DFT results

When VTiW$_{2}$S$_{8}$ (space group No. 35) is calculated with r²SCAN, the DOS near E$_{F}$ (about ±0.4 eV) is 0.518 states/eV per atom. We ran optB88-vdW on titanium aluminum carbide 312 (Ti$_{3}$AlC$_{2}$) (space group No. 194) and found that its DOS near E$_{F}$ (about ±0.4 eV) is 0.332 states/eV per atom. We ran r²SCAN+rVV10+SOC on Mo$_{2}$WNbS$_{8}$ (space group No. 187) (under 1 GPa) and found that its DOS near E$_{F}$ (about ±0.4 eV) is 0.181 states/eV per atom. We ran GGA-PBE on NbCd$_{2}$ (space group No. 70) and found that its DOS near E$_{F}$ (about ±0.4 eV) is 0.632 states/eV per atom.